| formula | system | theory | remark | result |
|---|---|---|---|---|
| pristine β-Si3N4(0001) | As atom (in AsH; bonded to H, and to N and Si of the surface) of reacted AsH3 (split into AsH (on N and Si), H (on Si) and H (on N)), coverage = 0.67/nm2 | r2SCAN+rVV10 | the surface is metastable, as it has a lower form; other products may be lower | d(As–H) 1.53 Å; length of the As-N bond to the substrate 2.00 Å; length of the As-Si bond to the substrate 2.25 Å; height relative to the topmost heavy atom of the surface before adsorption 1.3 Å |
| clean InAs(110) | surface As atom (bonded to H and 3 In; 0.4 Å below the adsorbate-free surface's top heavy atom) beside the adsorbed product of the step H2S → SH* + H* (H2S dissociates at a bond to H), coverage = 0.64/nm2 | r2SCAN+rVV10 | the product may have lower forms | d(As–H) 1.51 Å; distance from As to its nearest bonded In neighbour 2.63 Å; maximum As–In bond length 2.75 Å |